| formula | space group | method | remark | heat of formation [eV atom⁻¹] |
|---|---|---|---|---|
| Ge<sub>2</sub>SiC | Pmm2 | PET-MAD-S 1.6 (machine-learned potential) | doubtful: it relaxed to a cell whose proportions differ from the given one's by over 8% | 0.4 |
| TiSnS4 | P2/m | rVV10 | - | -0.9 |
| Al<sub>5</sub>InP<sub>4</sub>As<sub>2</sub> | Cm | DFT (PBEsol) | - | -0.5 |
| platinum magnesium cobalt oxide Pt<sub>2</sub>MgCoO<sub>4</sub> | P2/m | r2SCAN meta-GGA | doubtful: it includes the strain energy of another functional's geometry | -1.4 |